When KRhPaS3 (space group Cmcm) is calculated with r2SCAN meta-GGA, the average net Bader charge per K atom is 0.84 e, the average net Bader charge per Rh atom is -0.03 e, the average net Bader charge per Pa atom is 2.15 e and the average net Bader charge per S atom is -0.99 e.

When Ba8As5Se (space group I-4) is calculated with r2SCAN+rVV10, the average net Bader charge per Ba atom is 1.28 e, the average net Bader charge per As atom is -1.76 e and the average net Bader charge per Se atom is -1.45 e.

When Ca2UH8 (space group Immm, orthorhombic) is calculated with r2SCAN meta-GGA, the average net Bader charge per Ca atom is 1.49 e, the average net Bader charge per U atom is 2.00 e and the average net Bader charge per H atom is -0.62 e.

When Ba2Au4ZnGe3 (space group P-4m2) is calculated with r2SCAN meta-GGA, the average net Bader charge per Ba atom is 1.32 e, the average net Bader charge per Au atom is -0.81 e, the average net Bader charge per Zn atom is 0.37 e and the average net Bader charge per Ge atom is 0.08 e.

When Ti2RhGa (space group P4/mmm, tetragonal) is calculated with r2SCAN meta-GGA, the average net Bader charge per Ti atom is 1.20 e, the average net Bader charge per Rh atom is -1.58 e and the average net Bader charge per Ga atom is -0.81 e.

When La4RhPS2 (space group P2/m, monoclinic) is calculated with r2SCAN+rVV10, the average net Bader charge per La atom is 1.60 e, the average net Bader charge per Rh atom is -1.70 e, the average net Bader charge per P atom is -1.80 e and the average net Bader charge per S atom is -1.46 e.

When NdIr2Ge2 (space group P4/nmm) is calculated with r2SCAN meta-GGA, the average net Bader charge per Nd atom is 1.69 e, the average net Bader charge per Ir atom is -1.13 e and the average net Bader charge per Ge atom is 0.29 e.

We ran r2SCAN meta-GGA on Mg2Au3Al (space group Cmmm, orthorhombic) and found that its average net Bader charge per Mg atom is 1.62 e, its average net Bader charge per Au atom is -1.69 e and its average net Bader charge per Al atom is 1.81 e.

We ran r2SCAN+rVV10 on Cs6AuH3Br2 (space group C2/m) and found that its average net Bader charge per Cs atom is 0.79 e, its average net Bader charge per Au atom is -0.78 e, its average net Bader charge per H atom is -0.76 e and its average net Bader charge per Br atom is -0.83 e.

When Ni7AlP2 (space group I4/mmm, tetragonal) is calculated with r2SCAN meta-GGA, the average net Bader charge per Ni atom is -0.18 e, the average net Bader charge per Al atom is 1.99 e and the average net Bader charge per P atom is -0.36 e.

When Cs4KAt5 (space group I4/mmm) is calculated with r2SCAN+rVV10, the average net Bader charge per Cs atom is 0.79 e, the average net Bader charge per K atom is 0.85 e and the average net Bader charge per At atom is -0.80 e.

We ran r2SCAN meta-GGA on La2Zn3Al5 (space group Ibam, orthorhombic) and found that its average net Bader charge per La atom is 1.38 e, its average net Bader charge per Zn atom is -1.42 e and its average net Bader charge per Al atom is 0.30 e.

When Sc4MgC2S (space group P-6m2, hexagonal) is calculated with r2SCAN meta-GGA, the average net Bader charge per Sc atom is 1.64 e, the average net Bader charge per Mg atom is -0.68 e, the average net Bader charge per C atom is -2.25 e and the average net Bader charge per S atom is -1.40 e.

We ran r2SCAN meta-GGA on Pd4AuSe (space group C2/c) and found that its average net Bader charge per Pd atom is 0.05 e, its average net Bader charge per Au atom is -0.17 e and its average net Bader charge per Se atom is -0.04 e.

When BaCaCdBr6 (space group P-31c) is calculated with r2SCAN+rVV10, the average net Bader charge per Ba atom is 1.60 e, the average net Bader charge per Ca atom is 1.57 e, the average net Bader charge per Cd atom is 1.11 e and the average net Bader charge per Br atom is -0.71 e.

We ran r2SCAN+rVV10 on HfSe5 (space group Cmcm, orthorhombic) and found that its average net Bader charge per Hf atom is 1.98 e and its average net Bader charge per Se atom is -0.40 e.

We ran r2SCAN meta-GGA on HfNi14Ga (space group P4/mmm, tetragonal) and found that its average net Bader charge per Hf atom is 1.53 e, its average net Bader charge per Ni atom is -0.14 e and its average net Bader charge per Ga atom is 0.46 e.

We ran r2SCAN+rVV10 on C2H8Cl2N4NiS2 (space group Cc, monoclinic) and found that its average net Bader charge per Ni atom is 0.94 e, its average net Bader charge per C atom is 1.05 e, its average net Bader charge per N atom is -1.30 e, its average net Bader charge per H atom is 0.48 e, its average net Bader charge per S atom is -0.15 e and its average net Bader charge per Cl atom is -0.67 e.

We ran r2SCAN meta-GGA on CeCuMgS3 (space group P2_1/m, monoclinic) and found that its average net Bader charge per Ce atom is 1.86 e, its average net Bader charge per Cu atom is 0.40 e, its average net Bader charge per Mg atom is 1.71 e and its average net Bader charge per S atom is -1.32 e.

We ran r2SCAN meta-GGA on MgCu5Zn4 (space group P4/mmm, tetragonal) and found that its average net Bader charge per Mg atom is 1.56 e, its average net Bader charge per Cu atom is -0.43 e and its average net Bader charge per Zn atom is 0.15 e.

When Na3SiO3(OH)·H2O (space group P21/c) is calculated with r2SCAN meta-GGA, the average net Bader charge per Na atom is 0.88 e, the average net Bader charge per H atom is 0.62 e, the average net Bader charge per Si atom is 3.29 e and the average net Bader charge per O atom is -1.56 e.

When Ta2RhPd6 (space group C2/m, monoclinic) is calculated with r2SCAN meta-GGA, the average net Bader charge per Ta atom is 1.56 e, the average net Bader charge per Rh atom is -0.56 e and the average net Bader charge per Pd atom is -0.43 e.

When Ba2TeS (space group P6_3/mmc, hexagonal) is calculated with r2SCAN+rVV10, the average net Bader charge per Ba atom is 1.43 e, the average net Bader charge per Te atom is -1.38 e and the average net Bader charge per S atom is -1.48 e.

We ran r2SCAN meta-GGA on RbLu2CuSeS3 (space group Cmcm) and found that its average net Bader charge per Rb atom is 0.80 e, its average net Bader charge per Lu atom is 1.99 e, its average net Bader charge per Cu atom is 0.40 e, its average net Bader charge per Se atom is -1.13 e and its average net Bader charge per S atom is -1.35 e.

When KMnIn2Cl5 (space group Cmc21) is calculated with r2SCAN+U+rVV10, the average net Bader charge per K atom is 0.84 e, the average net Bader charge per Mn atom is 1.43 e, the average net Bader charge per In atom is 0.79 e and the average net Bader charge per Cl atom is -0.77 e.

When C3H6P2O3 (space group Pmn2_1, orthorhombic) is calculated with r2SCAN+rVV10, the average net Bader charge per C atom is -0.13 e, the average net Bader charge per H atom is 0.08 e, the average net Bader charge per P atom is 1.97 e and the average net Bader charge per O atom is -1.34 e.

We ran r2SCAN meta-GGA on Y2Rh5SnB2 (space group P4/mbm, tetragonal) and found that its average net Bader charge per Y atom is 1.72 e, its average net Bader charge per Rh atom is -0.68 e, its average net Bader charge per Sn atom is 0.35 e and its average net Bader charge per B atom is -0.21 e.

When ScCo8 (space group I4/mmm, tetragonal) is calculated with r2SCAN meta-GGA, the average net Bader charge per Sc atom is 1.46 e and the average net Bader charge per Co atom is -0.18 e.

We ran r2SCAN meta-GGA on Zr2Cu (space group C2/m, monoclinic) and found that its average net Bader charge per Zr atom is 0.71 e and its average net Bader charge per Cu atom is -1.42 e.

When BaCr3(BO3)4 (space group R32, rhombohedral) is calculated with r2SCAN+U, the average net Bader charge per Ba atom is 1.62 e, the average net Bader charge per Cr atom is 2.02 e, the average net Bader charge per B atom is 2.41 e and the average net Bader charge per O atom is -1.45 e.

When CaCoB4 (space group Pbam) is calculated with r2SCAN meta-GGA, the average net Bader charge per Ca atom is 1.36 e, the average net Bader charge per Co atom is 0.33 e and the average net Bader charge per B atom is -0.42 e.

When Ni2Pt6Au (space group C2/m, monoclinic) is calculated with r2SCAN meta-GGA, the average net Bader charge per Ni atom is 0.53 e, the average net Bader charge per Pt atom is -0.16 e and the average net Bader charge per Au atom is -0.08 e.